Simulation summary

We ran DFT-r2SCAN on Au2La3Pd7 (No. 166) and found that its ⟨q_Bader⟩(La) is 1.54 e, its ⟨q_Bader⟩(Pd) is -0.51 e and its ⟨q_Bader⟩(Au) is -0.52 e.
We ran DFT-r2SCAN on AlLa2Zn5 (No. 63) and found that its average volume per atom is 21.0 Å³ per atom.